DFT results

[PBEsol ΔSCF on r2SCAN+rVV10 geometries] hydroxylated monoclinic HfO2(001), with 7.6 bridging OH per nm², Cl atom (in AlCl2; bonded to Al, and to Hf of the surface; accepting an H bond from O) of the adsorbed product of the step O-H* + AlCl3 → O-AlCl2* + HCl, coverage 0.95 per nm² (remark: not checked against measurements; the product may have lower forms): Cl 2p3/2 binding energy minus that of Cl bonded to Al in gaseous AlCl3 = -2.64 eV
[PBEsol ΔSCF on r2SCAN+rVV10 geometries] bare Pt(111) surface, Cl atom (bonded to 3 Pt of the surface) of the adsorbed product of the step WCl5 → WCl4* + Cl*, adsorbate coverage of 0.94 per nm² (remark: not checked against measurements; the program warned about the relaxation's electronic state; the product may have lower forms): ΔBE(Cl 2p3/2) vs. Cl bonded to H in HCl(g) (adsorbate-free surface work function Φ added) = -2.99 eV
[PBEsol ΔSCF on r2SCAN+rVV10 geometries] α-quartz SiO2(0001) with a geminal silanol surface concentration of 9.7 × 10¹⁴ cm⁻², Cl atom (bonded to Ta; Cl-Ta 2.31 Å; one of 4 alike) of intact adsorbed TaCl5, adsorbate coverage of 0.70 per nm² (remark: not checked against measurements): Cl 2p3/2 BE shift from the 5-atom average of Cl bonded to Ta in gas-phase TaCl5 = -1.24 eV